Crystal & System & Theory & Remark & Result \\
\hline
InGaZnO4 (amorphous, quench rate = 270 K/ps) & O atom (bonded to 2 In, 1 Ga and 1 Zn at 1.94 to 2.23 Å), pristine structure from quench run 3 & HSE06 on r2SCAN geometries & such values missed their lab check; a learned potential made the glass & quadrupole coupling C_Q of ¹⁷O 3.99 MHz \\
bis(hexafluoroacetylacetonato)copper adsorbed on α-cristobalite SiO2(101) with 4.9 single silanols per nm² & molecularly adsorbed at 0.61 per nm² & RPBE-D3//r2SCAN+rVV10 & the same calculation in r2SCAN+rVV10 missed its lab check & adsorption energy (negative if bound) -0.87 eV \\
a single Ru adatom on one layer of pseudomorphic W on Ru(0001) & - & RPBE & not checked against measurements; the added element's arrangement is assumed & hopping diffusion barrier in the easiest direction 0.384 eV \\
a free-standing (110) film of 6 cation layers cut from tetragonal (P42/nmc) HfO2 & indexed on a 3.6 × 3.6 × 5.2 Å cell, at -1.5% biaxial strain, bare & r2SCAN+rVV10 & not checked against measurements; it may have no barrier to the lower form; only metastable; the k-mesh can miss a band edge & ionisation energy (mean of both faces) 7.71 eV; electron affinity (mean of both faces) 3.65 eV; calculated band gap (counting any surface states) 4.07 eV \\
otherwise H-covered Si(110) & band of the scissor of SiH2 bonded to Cl and Ge (one mode per cell) at the reacting site before the step SiH2Cl* → SiH* + HCl(g) (at two bonded surface atoms (Ge-SiH2Cl and Ge-H)), 1.3 nm² cell & GGA-PBEsol & - & harmonic wavenumber 865 cm-1 \\